First-principles data

According to r²SCAN+rVV10, a shorted capacitor of polar (Pca21) HfO2 (001) between B-ended TiB2(0001) electrodes (8 cation planes thick, AlB2-type TiB2 strained to fit the film, abrupt single-domain model, polarization counted from cubic fluorite, at the interface that the polarization points toward) (remark: not checked against measurements; the film reconstructed here) has an interfacial Hf–Ti contact density (Hf in the film, Ti in the electrode) of 7.6 per nm², a smallest interatomic separation between film-side Hf and electrode-side Ti of 3.61 Å and a ⟨d⟩ of Hf(film)–Ti(electrode) contacts of 3.83 Å.
At the r²SCAN+rVV10 level, the short-circuited TiN(111)/Pca2_1-Hf0.5Zr0.5O2(001)/TiN(111) heterostructure with each electrode terminated by its Ti plane (8 cation planes thick, ordered alloy, rock-salt TiN strained to fit the film, abrupt single-domain model, polarization counted from cubic fluorite, with 1 O added for each outermost cation at its top interface, polarized toward the top interface, at the interface that the polarization points toward) (remark: not checked against measurements; the film reconstructed here) shows an interfacial Hf–Ti contact density (Hf in the film, Ti in the electrode) of 12.6 per nm², a smallest interatomic separation between film-side Hf and electrode-side Ti of 2.89 Å and a ⟨d⟩ of Hf(film)–Ti(electrode) contacts of 3.39 Å.